amorphous SiO2 with 4.1 OH per 100 Å² of surface, reaction O-[C3H9Si]* + HfI4 → O-HfI3* + [C3H9Si]I at a full inhibitor layer of (dimethylamino)trimethylsilane (bound by SiMe3(NMe2) + H* → SiC3H9* + C2H7N; 2.8 per nm²), less one molecule per cell,, 1.45 nm² supercell | HSE06-D3(BJ)//r2SCAN+rVV10 (remark: not checked against measurements; an unconfirmed saddle; one patch of a glass that a learned potential made; the slab has a lower form) | energy of the transition state with respect to the separated reactants: 1.29 eV | barrier height measured from the adsorbed state: 2.31 eV
amorphous Si3N4, surface groups: 4.3 NH2/nm² + 4.3 NH/nm², reaction [CH3O3S]* + HfCp(NMe2)3 → NMe2* + [CH3O3S]Hf(C5H5)(NMe2)2 (HfCp(NMe2)3 = (cyclopentadienyl)tris(dimethylamido)hafnium) at a full inhibitor layer of methanesulfonic acid (bound by MeSO3H + NH2* → CH3SO3* + NH3; 3.4 per nm²), 1.16 nm² supercell | HSE06-D3(BJ)//r2SCAN+rVV10 (remark: not checked against measurements; from a constrained structure, not a true saddle; its edge-sharing tetrahedra may be unusually reactive; one patch of a glass that a learned potential made; the slab has a lower form) | energy of the transition state with respect to the separated reactants: 3.34 eV | barrier height measured from the adsorbed state: 4.21 eV
bare Ru(0001), reaction Hf(MeCp)2Me(OMe) → C14H19HfO* + H* (by C-H scission; Hf(MeCp)2Me(OMe) = methoxo(methyl)bis(methylcyclopentadienyl)hafnium) at a full inhibitor layer of 3-hexyne (bound by hexyne → C6H9* + ½ H2; 3.2 per nm²), less one molecule per cell,, 1.57 nm² cell | optB88-vdW//r2SCAN+rVV10 (remark: not checked against measurements) | energy of the transition state with respect to the separated reactants: 0.29 eV | barrier height measured from the adsorbed state: 1.10 eV | inhibitor-induced shift in transition-state energy (inhibited minus uninhibited surface, each at its best site): 1.87 eV | E(adsorbed products) − E(separated reactants): -0.25 eV